r2SCAN+D3(BJ)-ATM gives a neutral Al-site vacancy in AlInSc₂O₆ (R3) (40 atoms per supercell, pure elements as reference) a defect formation energy of 13.34 eV. PBE predicts that a neutral Cd interstitial in ZnCdMgTe₃ (P3m1) (24 atoms per supercell, pure elements as reference) has a defect formation energy of 1.94 eV. PET-OMat-S (machine-learned potential) gives neutral antisite Ga on the B sublattice in calcite-type GaBO₃ (40 atoms per supercell, pure elements as reference) a defect formation energy of 3.25 eV. MS2 predicts that neutral antisite Ni on the Si sublattice in Ni₃CoSi₈ (Pm-3m) (24 atoms per supercell, pure elements as reference) (remark: doubtful: it includes the strain energy of another functional's geometry) has a defect formation energy of 0.34 eV. PBE gives a neutral Ge-site vacancy (site 5 of 7) in Ge₇Si₃ (R3m) (germanium-rich, 40 atoms/cell) (remark: doubtful) a defect formation energy of 2.16 eV. LDA gives a neutral Nb-on-C antisite (site 4 of 4) in VTa2NbC4 (Pmm2) (32-atom cell, from the pure elements) (remark: doubtful: it includes the strain energy of another functional's geometry) a defect formation energy of 3.56 eV. PBE gives neutral antisite Fe on the Sc sublattice in LiNbO3-type FeScO₃ (40 atoms per supercell, pure elements as reference) a defect formation energy of 5.76 eV. LDA predicts that a neutral O interstitial in rutile SnO₂ (tin-rich, 24 atoms/cell) (remark: doubtful: it includes the strain energy of another functional's geometry) has a defect formation energy of 4.62 eV.